Computed values

With rev-vdW-DF2, we obtain for Mo(cyclo[CCHCHCHCHCH]) adsorbed on Si-terminated Mo3Si(110) precovered with 17.7 Si per nm² (cell cross-section 1.35 nm^2) (remark: this method missed its lab check on clean surfaces; the surface itself rearranges; the layer rearranges into a lower form than its reference; the search may have missed a lower arrangement of the layer) a ΔE_f (vs. Mo(s), CH4(g), H2(g)) of 5.63 eV and a weakening of adsorption relative to the clean surface (positive if weaker) of -0.19 eV.

Calculations on a self-adatom on Ir(111) precovered with 3.9 N atoms nm⁻² (cell cross-section 1.03 nm^2) with optB88-vdW//rev-vdW-DF2 (remark: the same calculation in rev-vdW-DF2 missed its lab check on clean surfaces) yield a formation energy referenced to solid Ir of 2.02 eV and a weakening of adsorption relative to the clean surface (positive if weaker) of 0.29 eV.